First-principles data

## amorphous phase of Al3O3N, reaction Al-N + H2 → Al-H + H-N of one molecule with one Al-N bond, at one 2.04 Å bond picked for a low transition state, with the attacked Al bonded to 1 O and 3 N, and the leaving N to 4 Al at angles of 107°, 110° and 112° to the bond, with the molecule beside it, before it reacts
r2SCAN+rVV10 results
remark: a learned potential made the glass
d(Al–N) between the attacked and leaving atoms: 2.07 Å
Al–H distance (attacked atom to the molecule's attacking atom): 2.54 Å
r(attacking H···transferred H): 0.74 Å
separation between the departing nitrogen and the hydrogen being transferred: 2.75 Å